First-principles data

r2SCAN predicts that GdIrCu (Pnma) has an E_f of -0.47 eV atom⁻¹. r2SCAN+rVV10 predicts that RbCuThTe3 (Cmcm) has an E_f of -1.16 eV atom⁻¹. r2SCAN gives LaFe2Al2B (P4/mmm) an E_f of -0.29 eV atom⁻¹. r2SCAN gives CaNi₃Zn₂ (P6/mmm) an E_f of -0.25 eV atom⁻¹. r2SCAN gives rhombohedral Th₂Co₁₇ an E_f of -0.06 eV atom⁻¹. r2SCAN+rVV10 gives Mg₄AuIn₂ (I4/mmm) an E_f of -0.24 eV atom⁻¹. r2SCAN gives scheelite-type CsTcO4 (I41/a) an E_f of -1.86 eV atom⁻¹. r2SCAN predicts that TiSn(BO₃)₂ (R3) has an E_f of -2.51 eV atom⁻¹. HSEsol gives MgZnSe₂ (Pmn2₁) an E_f of -1.12 eV atom⁻¹. r2SCAN predicts that ThCr2Si2-type BaPd2As2 (I4/mmm) has an E_f of -0.83 eV atom⁻¹. r2SCAN predicts that ZnGaPS (R3m) has an E_f of -0.73 eV atom⁻¹. r2SCAN predicts that Co3Si (P63/mmc) has an E_f of -0.14 eV atom⁻¹. r2SCAN gives Ta₂BeSi (P2₁/m) an E_f of -0.61 eV atom⁻¹. r2SCANh predicts that half-Heusler hafnium nickel tin has an E_f of -0.72 eV atom⁻¹. r2SCAN gives YTi₄N₅ (Immm) an E_f of -1.81 eV atom⁻¹. r2SCAN predicts that LiZr₃N₄ (I4/mmm) has an E_f of -1.76 eV atom⁻¹. HSEsol gives Rb₁₆K₇Rh₈SnCl₄₈ (Cm) an E_f of -1.62 eV atom⁻¹. r2SCAN+rVV10 predicts that Nd₅AgSe₈ (I4̄) has an E_f of -1.98 eV atom⁻¹. HSE06 predicts that barium titanate (BaTiO₃) (Amm2) has an E_f of -3.23 eV atom⁻¹. Measurements on BaTiO3 (α) find a formation enthalpy of -1651.8 kJ/mol (298 K). r2SCAN+rVV10 gives high-temperature Ru₂Ge₃ an E_f of -0.34 eV atom⁻¹. r2SCAN predicts that Ti₂Mn₃Si (P6₃/mmc) has an E_f of -0.38 eV atom⁻¹. r2SCAN gives ScMnGe₂ (Pbam) an E_f of -0.55 eV atom⁻¹. PBEsol gives InSnO₂ (R3̄m) an E_f of -1.30 eV atom⁻¹. r2SCAN gives Ca5(AsO4)3(OH) (P63) an E_f of -2.47 eV atom⁻¹. r2SCANh predicts that Ag₂Ga₂Se₃S (C2) has an E_f of -0.61 eV atom⁻¹. r2SCAN gives Ta12V36BC12 (Pm) (no spin) an E_f of -0.38 eV atom⁻¹. PBE0 predicts that Ba₁₅MgO₄F₂₄ (Cm) has an E_f of -3.74 eV atom⁻¹. r2SCAN gives Th₂CN (R3̄m) an E_f of -1.10 eV atom⁻¹. r2SCAN gives CaZn₂P₂ (P3̄m1) an E_f of -0.85 eV atom⁻¹. r2SCAN gives cesium triborate (CsB₃O₅) (P2₁2₁2₁) an E_f of -2.59 eV atom⁻¹. r2SCAN gives BaAgSeF (P4/nmm) an E_f of -2.28 eV atom⁻¹. HSEsol gives pyrochlore scandium pyrogermanate an E_f of -2.76 eV atom⁻¹.